DFT results

ScGaAl2O6 (R3) by r2SCAN → theoretical largest energy gap near the Fermi level 5.388 eV, theoretical HOMO-LUMO energy gap ΔEHL 5.388 eV
SnZnSe2 (R3m) by PBE+D3(BJ) → theoretical largest energy gap near the Fermi level 0.447 eV, theoretical HOMO-LUMO energy gap ΔEHL 0.447 eV
La2TiBiO6 (R3) by PBEsol → theoretical largest energy gap near the Fermi level 1.507 eV, theoretical HOMO-LUMO energy gap ΔEHL 0.462 eV
tin carbide (SnC) (P3m1) by PBE+D3 → theoretical largest energy gap near the Fermi level 0.715 eV, theoretical HOMO-LUMO energy gap ΔEHL 0.715 eV
SnF2 (P212121), neutral Cu interstitial, 24-atom cell by LDA → theoretical largest energy gap near the Fermi level 1.062 eV, theoretical HOMO-LUMO energy gap ΔEHL 0.000 eV
trigonal selenium (P3_121) by PBE+D3 → theoretical largest energy gap near the Fermi level 0.854 eV, theoretical HOMO-LUMO energy gap ΔEHL 0.854 eV; vs experimental value: band gap 1.74 eV (hexagonal, 300 K, direct)
Ga5AlN6 (P3m1), P substituting for N (site 2 of 6), 1 in 24 by HSE06@PBE → theoretical largest energy gap near the Fermi level 2.363 eV, theoretical HOMO-LUMO energy gap ΔEHL 2.363 eV
Sc6In2GaN9 (P-31m), neutral N-site vacancy (site 3 of 3), 36-atom cell by PBE → theoretical largest energy gap near the Fermi level 0.402 eV, theoretical HOMO-LUMO energy gap ΔEHL 0.000 eV